Crystal & Symmetry & Theory & ΔH_f [eV atom⁻¹] \\
\hline
monoclinic In₄Ga₂P₃Sb₂As & Cm, #8 & vdW-DF-cx & -0.15 \\